Simulation summary

Task: estimate the GGA-PBE result for the (100) surface of LaIrGe3 (space group I4mm) (8.9 Å film).
Answer: work function 4.10 eV

Task: estimate the GGA-PBEsol result for monoclinic NaLiO4 (space group P2/m).
Answer: lattice constant a 3.997 Å, lattice constant b 3.307 Å, lattice constant c 4.892 Å, density 2.412 g/cm³, mean distance to the nearest neighbour 1.616 Å and β of the conventional cell 90.53 °